Simulation summary

With r2SCAN meta-GGA, we obtain for TaGe (P63/mmc, no. 194) a ΔEf of -0.10 eV atom⁻¹.
With r2SCAN meta-GGA, we obtain for InGa2AlAs4 (P-42m) a bulk elastic modulus of 69 GPa.
With HSE06 hybrid DFT, we obtain for rock-salt YN (Fm-3m, no. 225) (+2% strain along [001], no Poisson relaxation) an average nearest-neighbor distance of 2.441 Å, a shortest Y nearest-neighbour distance of 2.441 Å and a largest Y–ligand distance in the first coordination shell of 2.490 Å.
Calculations on Zn5CdGeO8 (Immm, no. 71) (at the lattice parameters of Zn5CdSnO8) with r2SCAN meta-GGA yield a computed bandgap of 1.07 eV.
With HSE06 hybrid DFT, we obtain for Co2Pt3Ni2 (I4mm, no. 107) (remark: doubtful: the cell isn't fully relaxed) a DOS near EF (about ±0.2 eV) of 0.388 states/eV per atom, a spin polarization near EF of -34.58 % and a maximum spin magnetic moment on a single atom of 2.456 Bohr magnetons.
With SOGGA11, we obtain for InGa2AlP4 (P-42m) a Debye temperature from elastic wave velocities of 361.7 K.
With HSE06 hybrid DFT, we obtain for PbZn4Se2Te3 (I-4m2, no. 119) a computed smallest direct gap of 1.922 eV.
Calculations on RhNi4 (I4/mmm, no. 139) (+2% (001) biaxial strain) with DFT (PBEsol) yield a total magnetic moment per atom of 0.64 Bohr magnetons per atom.
Calculations on Cr3Si (Fm-3m) with DFT (PBEsol) yield a total magnetic moment per atom of 0.20 Bohr magnetons per atom.
With WC, we obtain for MnPt2Al (Cmmm, no. 65) (+2% (010) biaxial strain) (remark: not the ground state) a total magnetic moment per atom of 1.07 Bohr magnetons per atom.
With WC, we obtain for Hf4Zr4CN (C2/m, no. 12) a DOS near EF (about ±0.2 eV) of 0.809 states/eV per atom.
Calculations on double perovskite Ca2LaNbO6 with HSE06 hybrid DFT yield a computed bandgap of 4.83 eV.
With r2SCAN+SOC, we obtain for NpAsTe (P4/nmm) a total magnetic moment per atom of 1.14 Bohr magnetons per atom.
Calculations on PbLiSeF (P4/nmm, no. 129) with r2SCAN-L yield an electron band mass of 0.33 m_e.
With DFT (PBEsol), we obtain for V3Ge (Pm-3n, no. 223) (at the lattice parameters of V3Sn) a DOS near EF (about ±0.2 eV) of 1.635 states/eV per atom.
With r2SCAN meta-GGA, we obtain for Ga2AlB2N5 (Imm2, no. 44) (under +1.8% shear between [010] and [001]) (remark: doubtful: two programs disagree under PBEsol) an electron band mass of 0.44 m_e.